r²SCAN+rVV10 predicts that C10H12IN5O3 (space group P2_1, No. 4) has a NN H–O separation of 0.98 Å, a NN H–N separation of 1.01 Å, a NN C–H separation of 1.09 Å, a NN C–N separation of 1.32 Å, a nearest-neighbour C–C distance of 1.40 Å and a NN C–O separation of 1.41 Å.
r²SCAN+rVV10 predicts that Ba2GeTe5 (space group Cm, No. 8) has a NN Ge–Te separation of 2.58 Å, a nearest-neighbour Te–Te distance of 2.74 Å and a NN Ba–Te separation of 3.58 Å.